Simulation summary

We ran PBEsol on wz-GaN:Zn,Ti with 16.7% Zn and 16.7% Ti as percentages of all cation sites (fully relaxed, single Ga32Zn8Ti8N48 SQS) (remark: the same calculation in r2SCAN+rVV10 missed its lab check) and found that its optical permittivity perpendicular to c is 6.77 and its optical permittivity along c is 7.07.
We ran r²SCAN+rVV10 on V_O near the interface of SiO2 on Si0.75Ge0.25(001), Si0.75Ge0.25 lattice-matched in plane to Si (0.9 Å into the Si0.75Ge0.25 from interface 1, total charge 0, reaction: Si-Si + HF → Si-F + H-Si) (remark: one path at one site in one model; the reactants have a lower arrangement; not checked against measurements) and found that its forward barrier is 0.76 eV and its reaction energy (final less initial state) is -1.61 eV.
We ran HSE06 ΔSCF on r²SCAN geometries on the (As_Si–Ge_Si) defect complex in low quartz (silica) (charge -1, atom: Ge with 4 O at 1.72 to 1.75 Å, part of the defect) (remark: such values missed their lab check) and found that its core-level Ge 2p binding-energy shift (relative to Ge on Si's site at charge 0) is -1.15 eV.
When a near-interface O vacancy at Al2O3 on cation-terminated In0.5Ga0.5As(001) (4.5 Å into the amorphous Al2O3 from interface 2, the lower cation-terminated (001) face of In0.5Ga0.5As against Al2O3, at a site bonded to 3 Al, Fermi level at the VBM of In0.5Ga0.5As, against O2 molecules) is calculated with HSE06 (remark: one site in one model; a lower structure may be missing; not checked against measurements), the formation energy (charge +2) is 2.68 eV.
We ran CCSD(T)//ωB97X-D3(BJ) on gaseous VO(NH2)2 (name: diamidooxovanadium) (remark: not checked against measurements) and found that its vertical electron affinity is 0.36 eV, its adiabatic electron affinity is 0.71 eV and its anion vertical detachment energy is 1.42 eV.
When the sulfur vacancy near the interface between hexagonal BN and monolayer MoS2 (in monolayer MoS2, 1.5 Å from interface 2, coordinated by 3 Mo) is calculated with TASK (remark: one site in one model; one charge is only metastable; not converged with the cell's size; a broken-symmetry spin state; the same calculation in HSE06 missed its lab check), the transition level above valence band of monolayer MoS2 (-1/-2) is 2.12 eV.
When the Pd_Ga defect in gallium nitride (total spin moment of 2 μB in the +1 charge state and 3 μB in the 0 charge state) is calculated with r2SCAN (remark: such values missed their lab check), the relaxation energy (charge +1, from the geometry of charge 0) is 0.34 eV, the Huang Rhys factor (charge +1, from the geometry of charge 0) is 6.8, the effective phonon energy (charge +1, along the +1/0 configuration coordinate) is 38 meV, the relaxation energy (charge 0, from the geometry of charge +1) is 0.42 eV, the Huang Rhys factor (charge 0, from the geometry of charge +1) is 8.2 and the effective phonon energy (charge 0, along the +1/0 configuration coordinate) is 41 meV.
We ran r²SCAN+rVV10 on the etch step (*Si)2(*SiH)CH + HCl(g) → (*Si)(*SiH)CH2 + *SiCl (HCl breaking the C-Si back bond; C in place of the reacting Si atom) on Si(100)-(2×1), with one H on each dimer atom (1.18 nm² cell) and found that its change in the cell's outward dipole (at the transition state, from the surface before the step) is -0.24 e Å, its Hirshfeld charge of the reacting Si atom (at the transition state) is 0.14 e, its Hirshfeld charge of the reacting C atom (at the transition state) is -0.21 e, its Hirshfeld charge of the reacting Cl atom (at the transition state) is -0.22 e, its Hirshfeld charge of the reacting H atom (at the transition state) is 0.02 e and its change in the cell's outward dipole (with the products adsorbed, from the surface before the step) is -0.08 e Å.
When one Hf atom on a substrate-free 1H-MoS2 single layer with an isolated S vacancy in the upper atomic plane of S is calculated with r²SCAN+rVV10 (remark: not checked against measurements; from below, a trap on the path costs more to leave), the barrier to pass through the sheet from where it lands (from above) is 5.08 eV and the barrier to pass through the sheet from where it lands (from below) is 1.80 eV.
We ran r²SCAN ΔSCF on an In atom (neighbours O at 2.10, 2.12, 2.14, 2.22, 2.36 and 2.46 Å; nearest metal Zn at 3.07 Å; 3.0 Å from the defect) at an O vacancy (charge +2; the missing O was bonded to 2 In and 1 Ga; nearest metals In at 2.5 Å, Ga at 3.0 Å, In at 3.0 Å, Zn at 3.1 Å and In at 3.3 Å) in low-density a-InGaZnO4 (ρ = 5.53 g/cm³) (remark: not checked against measurements; a learned potential made the glass; without the cell's charged background, about 0.2 eV higher per unit of positive charge) and found that its core-level In 3d binding-energy shift (relative to its element's mean in the defect-free film) is 0.16 eV.
When HCl adsorbed on Rh(111) already carrying 7.0 Cl adatoms per square nanometre (1.01 nm² of surface per periodic cell) is calculated with r²SCAN+rVV10//rev-vdW-DF2 (remark: the same calculation in rev-vdW-DF2 missed its lab check on clean surfaces; the slab's lower magnetic state isn't used; it binds differently on the clean surface), the change in adsorption energy from the clean surface (positive if weaker) is 0.19 eV.
When pyridine adsorbed on Ge(100)-(2×1), with one Cl on each dimer atom (molecular adsorption, coverage 0.78 nm⁻²) is calculated with RPBE-D3//r²SCAN+rVV10 (remark: not checked against measurements; a bond of the surface opens), the adsorption energy (negative if bound) is -0.24 eV.
When the reaction Me* + H* → CH4 (ligand's removal by adsorbed hydrogen; following CH4 → Me* + H*) on clean Ru(0001) (cell cross-section 1.01 nm² parallel to the surface) is calculated with transition-state theory on RPBE//r²SCAN+rVV10 (remark: not checked against measurements), the log10 of the rate constant of crossing the barrier in s⁻¹ (100 °C) is 1.9, the log10 of the rate constant of crossing the barrier in s⁻¹ (200 °C) is 4.6, the log10 of the rate constant of crossing the barrier in s⁻¹ (300 °C) is 6.4 and the log10 of the rate constant of crossing the barrier in s⁻¹ (400 °C) is 7.6.
When an isolated neutral Li–K atom pair (lowest state found, referenced to the free atoms) is calculated with scalar-relativistic CCSD(T) (remark: not checked against measurements), the interaction energy (1.2 Å apart) is 12.40 eV, the interaction energy (1.3 Å apart) is 8.591 eV, the interaction energy (1.4 Å apart) is 6.046 eV, the interaction energy (1.5 Å apart) is 4.334 eV, the interaction energy (1.6 Å apart) is 3.166 eV and the interaction energy (1.8 Å apart) is 1.749 eV.
We ran ωB97M-V//ωB97X-D3(BJ) on the gas-phase dissociative ionization e⁻ + GeMe2(NH2) → GeMe2⁺ + NH2 + 2 e⁻ (remark: not checked against measurements) and found that its thermochemical threshold energy at 0 K is 10.31 eV.
When a Ga atom (bonded to 4 O; 3.29 Å from the defect) at an O vacancy holding two H (charge 0; as two H on metals; the missing O was bonded to 1 In, 2 Ga and 1 Zn; nearest metals Ga at 1.8 Å, Ga at 2.1 Å, In at 2.1 Å, Zn at 2.6 Å and Zn at 3.6 Å) in amorphous In-Ga-Zn-O (In:Ga:Zn = 1:2:1) is calculated with LAK on r²SCAN geometries (remark: such values missed their lab check; a learned potential made the glass), the quadrupole coupling C_Q of ⁷¹Ga is 18.3 MHz.
When an O atom (bonded to 1 In and 2 Ga; 3.72 Å from the defect) at an O vacancy holding two H (charge 0; as two H on metals; the missing O was bonded to 2 In and 1 Ga; nearest metals Ga at 1.9 Å, In at 2.1 Å, In at 2.2 Å, Ga at 3.6 Å and In at 3.7 Å) in amorphous indium gallium oxide with an atomic In:Ga ratio of 1:1 is calculated with LAK on r²SCAN geometries (remark: such values missed their lab check; a learned potential made the glass), the quadrupole coupling C_Q of ¹⁷O is 6.64 MHz.
When ZrO2 (Pca2₁) doped with Ti at 6.25% of the cation sublattice (film orientation (001), biaxial strain -3%, one Zr30Ti2O64 SQS, switching path: uniform, polar ↔ spacer layer swap) is calculated with r²SCAN+rVV10, the mean travel of the anions relative to the cations is 0.633 Å and the effective charge of an anion over its travel is -2.08 e.
When the (N_O–N_O) defect complex in beta-gallium oxide (charge +1, spin 1/2, on the O site with 3 Ga at a mean 1.87 Å and the O site with 3 Ga at a mean 1.87 Å, about C2h symmetry, nucleus: O with 3 Ga at 1.84 to 1.95 Å, 3.18 Å from the atom with the most spin, mean of 4 alike) is calculated with r²SCAN on HSE06 geometries (remark: this charge is never the stable one; in a test radical the isotropic part was over 25% off the all-electron value), the isotropic ¹⁷O hyperfine coupling a is -2.58 MHz and the axial ¹⁷O hyperfine coupling b (A∥ = a + 2b) is -3.10 MHz.
We ran r2SCAN on Al-substituted polar orthorhombic Hf0.5Zr0.5O2 with Al on 6.25% of cation sites and 1.56% of the O sites vacant to compensate it ((111) film, ε_xx = ε_yy = +1%, single SQS cell (Hf15Zr15Al2O63)) (remark: not checked against measurements) and found that its mean static permittivity (at fixed strain) is 26.8, its static permittivity normal to the film (at fixed strain) is 27.9, its mean optical permittivity is 4.75, its static permittivity along the long axis a (at fixed strain) is 20.9, its static permittivity along b (at fixed strain) is 28.8 and its static permittivity along the polar axis c (at fixed strain) is 30.7.
When an intermediate of the gas-phase oxygen transfer Co(CO)3 + N2O → CoO(CO)3 + N2 (doublet, with both the old and the new bonds) is calculated with r²SCAN-D4//ωB97X-D3(BJ) (remark: not checked against measurements; spin-contaminated), the enthalpy at 298 K relative to the separated reactants is 65.0 kJ/mol.
We ran HSE06 on r²SCAN+rVV10 geometries on planar-constrained hexagonal h-GaN with 16.7% of the cations replaced by La (fully relaxed, single Ga40La8N48 SQS) (remark: not checked against measurements) and found that its highest filled level relative to the wurtzite phase's (aligned at the anions) is 0.05 eV and its lowest empty level relative to the wurtzite phase's (aligned at the anions) is -0.17 eV.
When gaseous GeCl2(NH3) (name: amminedichlorogermanium) is calculated with CCSD(T)//ωB97X-D3(BJ) (remark: not checked against measurements), the vertical ionization energy is 9.36 eV, the adiabatic ionization energy is 8.68 eV, the adiabatic electron affinity (the anion is in loosely held pieces) is 0.86 eV and the anion vertical detachment energy (the anion is in loosely held pieces) is 1.93 eV.
When planar-constrained hexagonal h-AlN with 8.33% of the cations replaced by Lu (in-plane cell vectors of the wurtzite phase's (0001) plane scaled by 0% biaxial strain, one special quasi-random Al44Lu4N48 cell) is calculated with r2SCAN (remark: not checked against measurements), the energy relative to the wurtzite film is 407.2 meV per formula unit.
When gaseous CrF5 (name: chromium pentafluoride) is calculated with ωB97M-V without VV10//ωB97X-D3(BJ) (remark: not checked against measurements), the mean static electronic polarizability is 6.43 Å³.
We ran rev-vdW-DF2 on cyclo[CH2CH2CH2CH2CH] adsorbed on the mixed Ru/Si-terminated (110) surface of CsCl-type RuSi and found that its net Bader charge on the adsorbate is -0.59 e, its work function change on adsorption (one adsorbate per 0.97 nm²) is -0.59 eV and its highest harmonic wavenumber of the adsorbate is 2991 cm-1.
We ran DD-PBE0 on HSE06 geometries on a vacancy of Si in zinc-blende SiGe (F-43m) (an ordered alloy, charge -2, spin 1, about C3v symmetry, nucleus: Si with 4 Ge at 2.40 Å, 6.2 Å from the atom with the most spin, mean of 3 alike) (remark: the ground state is unsure) and found that its net spin on the atom (in its Voronoi cell) is 0.012 electrons.
We ran DD-r²SCAN on the Fe_i defect in 4H-silicon carbide (energetically preferred configuration in each charge state) (remark: not checked against measurements) and found that its relaxation volume (charge +2, Fermi level at the valence band top) is 5.1 Å³, its relaxation volume (charge +2, Fermi level at the conduction band bottom) is 6.1 Å³, its slope of the formation energy with tensile biaxial strain in the (001) plane (charge +2, Fermi level at the valence band top) is -245 meV/% and its slope of the formation energy with tensile strain under uniaxial stress along [100] (charge +2, Fermi level at the valence band top) is -98 meV/%.
When an O atom (of a hydroxyl; neighbours Ga at 1.86 Å (which has 4 O), In at 2.11 Å (5 O); H at 0.994 Å; 0.99 Å from the defect) at interstitial H (charge -1; as a hydroxyl; nearest metals Ga at 2.4 Å, In at 2.4 Å, Ga at 2.6 Å, Ga at 2.7 Å and Ga at 3.3 Å) in amorphous In-Ga-Zn-O (In:Ga:Zn = 1:4:1) is calculated with HSE06 on r²SCAN geometries (remark: such values missed their lab check; a learned potential made the glass; metals trap two of the electrons, and in HSE06 such forms are almost never as stable as charge +1; includes a lasting rearrangement of the glass), the quadrupole coupling C_Q of ¹⁷O is 5.97 MHz and the field-gradient asymmetry η is 0.51.
When Mg5In2 (Ibam) (geometry optimized at the r²SCAN level, axis convention c < a < b) is calculated with HSE06, the product ρλ of resistivity and mean free path (constant mean free path, along a) is 16.2 ×10⁻¹⁶ Ω m², the product ρλ of resistivity and mean free path (constant mean free path, along b) is 14.1 ×10⁻¹⁶ Ω m², the product ρλ of resistivity and mean free path (constant mean free path, along c) is 17.9 ×10⁻¹⁶ Ω m² and the product ρλ of resistivity and mean free path (constant mean free path, from the conductivity's mean over directions) is 15.9 ×10⁻¹⁶ Ω m².
We ran HSE06 on an O vacancy near the interface of amorphous HfO2 on amorphous InGaZn4O7 (2.0 Å into the amorphous InGaZn4O7 from interface 2, at a site bonded to 1 Ga + 1 In + 2 Zn) (remark: one site in one model; a metastable level; the glass itself may hold the carrier; includes a wider rearrangement of the stack; not converged with the cell's size; this method missed its lab check; includes rebonding) and found that its vertical level above valence band of amorphous InGaZn4O7 (charge +1 to 0) is 3.15 eV, its relaxation energy after the vertical transition (charge +1 to 0) is 1.23 eV, its vertical level above valence band of amorphous InGaZn4O7 (charge 0 to +1) is 0.47 eV, its relaxation energy after the vertical transition (charge 0 to +1) is 1.46 eV and its mass-weighted displacement ΔQ between the charge states (+1/0) is 14.4 amu^½ Å.
When a substitutional vanadium impurity at the Si site in β-silicon nitride (energetically preferred configuration in each charge state) is calculated with DD-r²SCAN (remark: not checked against measurements), the relaxation volume (charge 0) is 5.7 Å³.